Computed values

homogeneous gas reaction in which SiH₂I₂ and Al(C₂H₅)₃ swap ligands to yield SiH₂ICH₂CH₃ and Al(C₂H₅)₂I
functional: PW6B95-D3(BJ)//ωB97X-D3(BJ)
remark: not checked against measurements
enthalpy change of the reaction at 298 K: -102.5 kJ/mol